We ran LAK on r²SCAN geometries on an O atom (bonded to 2 In and 1 Ga at 1.81 to 2.26 Å) in InGaZnO4 (amorphous, quench rate = 270 K/ps) (quenched, defect-free, sample ID 1) (remark: such values missed their lab check; a learned potential made the glass) and found that its quadrupole coupling C_Q of ¹⁷O is 4.84 MHz.